Calculated properties

An In atom (bonded to 5 O at 2.07 to 2.26 Å) in amorphous InGaZnO4 of low density (5.24 g/cm³) (defect-free, quenched sample 5) was studied in LAK on r2SCAN geometries (remark: such values missed their lab check, which had only other elements; a learned potential made the glass), where its quadrupole coupling C_Q of ¹¹⁵In equals 205 MHz.